First-principles data

orthorhombic KPb5F11 (No. 38) by HSE06 -> computed minimum vertical gap between the valence and conduction bands 4.58 eV
rhombohedral LiSmS2 (No. 166) by r2SCAN+rVV10 (remark: 4f levels left out) -> computed minimum vertical gap between the valence and conduction bands 3.00 eV
tetragonal AgCuAl2Te4 (No. 82) by HSE06 -> computed minimum vertical gap between the valence and conduction bands 2.13 eV
orthorhombic Tl2Ag2TeS (No. 31) by HSE06 -> computed minimum vertical gap between the valence and conduction bands 0.98 eV
hexagonal WO3 (No. 183) by PBE -> computed minimum vertical gap between the valence and conduction bands 2.85 eV; vs observed: WO3 (P21/c): smallest direct gap = 3.5 eV (direct optical gap, photoelectrochemical)
tetragonal Ba2Hg2Te3F2 (No. 119) by HSE06 -> computed minimum vertical gap between the valence and conduction bands 1.33 eV
monoclinic K3FeF5 (No. 15) by r2SCAN+U -> computed minimum vertical gap between the valence and conduction bands 3.01 eV
Ni(OH)3 (P1) by r2SCAN+U+rVV10 -> computed minimum vertical gap between the valence and conduction bands 1.03 eV